Simulation summary

HSE06 run on InP, indium-on-phosphorus antisite defect, charge +3, spin 1/2, about Cs symmetry, nucleus: In with 4 P at 2.54 to 2.61 Å, 5.8 Å from the atom with the most spin, mean of 2 alike (remark: this charge is never the stable one; the isotropic part lacks core polarization) finished: indium-115 isotropic HFC constant = 55.5 MHz, anisotropic ¹¹⁵In hyperfine interaction constant b (A∥ = a + 2b) = 9.35 MHz
DD-PBE0 on HSE06 geometries run on HfO2 (Pca21), substitutional titanium on the hafnium site complexed with substitutional silicon on the hafnium site, charge -3, spin 3/2, about C1 symmetry, nucleus: Ti with 7 O at 2.19 to 2.40 Å, part of the defect and with the most spin (remark: transition-metal guests' couplings missed their lab check; a state with opposed spins is lower; the ground state is unsure; the electron may be partly the host's own; the orbital term is left out, and may be large) finished: axial component of the ⁴⁷Ti hyperfine tensor, (A∥ − a_iso)/2 = -1.60 MHz
rev-vdW-DF2 run on the reaction MoCl5* + SiH3* → MoCl4* + SiH3Cl* on Mo/Si-terminated tetragonal MoSi2(110) (remark: this method puts whole depositions too far uphill) finished: ΔE of reaction with adsorbates at infinite separation = -0.42 eV
r2SCAN run on AlN (P63mc), phosphorus on the nitrogen sublattice at a threading screw dislocation with b = [0001], [0001] Burgers vector, [0001] line, energetically preferred core among those found, defect–defect distance along the line 10.0 Å finished: distance between P and its closest neighboring atom at the core, charge 0 = 2.42 Å, Loewdin partial charge of the phosphorus atom at the dislocation core, for overall defect charge 0 = -0.34 e, distance from the dislocation core center to the most stable site, q = 0 = 1.7 Å, excess Voronoi cell volume in the defect-free core at its preferred segregation site (charge state 0) = 24.5 %